DFT results

Task: estimate the DFT-r2SCAN result for a Zn atom (bonded to 3 O; to 4 O without the defect; 3.32 Å from the defect) at interstitial H (charge -1; as a hydroxyl; nearest metals Ga at 2.5 Å, Ga at 2.7 Å, In at 2.7 Å, Ga at 3.3 Å and Zn at 3.3 Å) in a-InGaZnO4 (low density, 5.24 g/cc) (remark: not checked against measurements; a learned potential made the glass; metals trap two of the electrons, and in HSE06 such forms are almost never as stable as charge +1; includes a lasting rearrangement of the glass; without the cell's charged background, about 0.2 eV higher per unit of positive charge; with the core hole its sign may differ).
Answer: initial-state chemical shift of the Zn 1s binding energy from its mean in the defect-free film 0.32 eV and initial-state Zn 1s core-level binding energy shift relative to the same atom in the defect-free structure 0.46 eV